Compound; Symmetry; Case; Method; Remark; Result
hexagonal MoNbSe4; P-6m2; selenium-site arsenic (next to 3 Nb), substituted fraction x = 1/16; DFT (LDA); -; density of states within about 0.4 eV of the Fermi level 0.432 states/eV per atom
orthorhombic B2FeNi; Amm2; (010) facet, film thickness 7.1 Å; DFT-PBEsol; -; "density of states within about 0.2 eV of the Fermi level 0.589 states/eV per atom; spin polarisation near the Fermi level -21.72 %; largest spin moment on one atom 1.940 μB"
monoclinic N6Sc5Y; C2/m; -; DFT (r2SCAN); doubtful; mean electron effective mass 0.23 m_e
hexagonal Al5Mo; P6_322; neutral missing aluminum atom (site 3 of 3), 36-atom simulation cell; PW91; -; density of states within about 0.4 eV of the Fermi level 0.292 states/eV per atom